Simulation summary

| compound | system | functional | work-function difference between the surface with and without the adsorbate, one adsorbate per 1.49 nm² [eV] | largest harmonic frequency of the adsorbed species [cm⁻¹] |
|---|---|---|---|---|
| AlH(iPr-amd) adsorbed on Al-terminated NiAl(100) | iPr-amd: N,N'-diisopropylacetamidinate | rev-vdW-DF2 | -0.59 | 3036 |